First-principles data

compound & space group & system & theory & result \\
\hline
SnGeSi$_{4}$O$_{12}$ & #5 & +1% biaxial strain in the (001) plane & PBE & lattice constant a 14.56 Å; lattice constant b 5.030 Å; lattice constant c 9.152 Å; density 3.153 g/cm³; mean distance to the nearest neighbour 1.657 Å; shortest distance from Si to its first shell of neighbours 1.625 Å \\
WMo$_{2}$AlN$_{4}$ & #8 & - & PBE & lattice constant a 12.33 Å; lattice constant b 3.087 Å; lattice constant c 5.851 Å; density 7.602 g/cm³; mean distance to the nearest neighbour 1.940 Å; β of the conventional cell 115.8 ° \\